{"compound": "Na4UO5", "space_group": "I4/m", "system": "at 600 K", "method": "r²SCAN", "50% thermal conductivity accumulation frequency [cm-1]": 59, "90% thermal conductivity accumulation frequency [cm-1]": 472}
{"compound": "Sc4SiSe3", "space_group": "I4/mmm, no. 139", "method": "r²SCAN", "remark": "without LO-TO splitting", "highest phonon wavenumber at q = 0 (without LO–TO splitting) [cm-1]": 366}
{"compound": "Fe6ZrGe6", "space_group": "P6/mmm, no. 191", "method": "r²SCAN", "average phonon frequency [cm-1]": 192, "θ_D (from mean phonon frequency) [K]": 369, "largest phonon DOS gap [cm-1]": 0, "E_ZPE [meV/atom]": 35.7, "specific heat c_v at 298 K [J g⁻¹ K⁻¹]": 0.348}
{"compound": "SnYb2", "space_group": "P63/mmc, no. 194", "method": "r²SCAN", "average on-site IFC (Yb) [N/m]": 65, "average on-site IFC (Sn) [N/m]": 79}